r²SCAN+rVV10 run on Si0.5Ge0.5(100)-(2×1), with one Cl on each dimer atom, surface Si atom (bonded to Cl and 2 Ge, and to F of the adsorbate; 1.2 Å below the adsorbate-free surface's top heavy atom) beside reacted F2 (split into 2 × F (on Si)), coverage 0.82 per nm² (remark: one random arrangement of the alloy; other products may be lower) finished: Si–Cl bond length = 2.03 Å, Si-Ge bond length (min) = 2.44 Å, longest Si-Ge bond distance = 2.45 Å, Si–F bond length to the adsorbate = 1.61 Å